Within r2SCAN+rVV10, Ag4MnO3S (space group P1) is found to have a magnetic moment of 0.00 μB per atom. Within r²SCAN, TiMnRu2 (space group Fm-3m) is found to have a magnetic moment of 0.00 μB per atom. AlPO4 (space group Pna21) was studied in r2SCAN+rVV10, where its magnetic moment equals 0.00 μB per atom. CuHfTaTe5 (space group P21/c) was studied in r2SCAN+rVV10, where its magnetic moment equals 0.00 μB per atom. Within r2SCAN+rVV10, Pt3S2 (space group Pmmm) is found to have a magnetic moment of 0.00 μB per atom. Mg3MnVO5 (space group Cm) was studied in r2SCAN+U, where its magnetic moment equals 0.00 μB per atom. wurtzite MgTe was studied in r2SCAN+rVV10, where its magnetic moment equals 0.00 μB per atom. Within r²SCAN, Y2GeAs2 (space group P3m1) is found to have a magnetic moment of 0.00 μB per atom. Within r2SCAN+rVV10, Zn4As2Se (space group R3m) is found to have a magnetic moment of 0.00 μB per atom. SrAgAl (space group Pmma) was studied in r²SCAN, where its magnetic moment equals 0.00 μB per atom. Cu5Co4Se8 (space group P-4m2) was studied in r²SCAN, where its magnetic moment equals 0.17 μB per atom. Ag3Sb (space group I4/mmm) was studied in r2SCAN+rVV10, where its magnetic moment equals 0.00 μB per atom. Within HSE06, Pb2CuSi2O7Cl (space group P4bm) is found to have a magnetic moment of 0.00 μB per atom. Within r2SCAN+rVV10, LaAg3SnO5 (space group P1) is found to have a magnetic moment of 0.00 μB per atom. V11As12 (space group R-3) was studied in r²SCAN, where its magnetic moment equals 0.30 μB per atom. Ag5TiS4 (space group P-1) was studied in r2SCAN+rVV10 (remark: the magnetic order is undecided), where its magnetic moment equals 0.05 μB per atom.